First-principles data

formula  case  theory  density of states within about 0.2 eV of the Fermi level [states/eV per atom]  binding energy of the two layers [J/m²]
HfSTe  nanosheet, two layers, parallel, S over S  PBE+D3(BJ)  0.222  0.413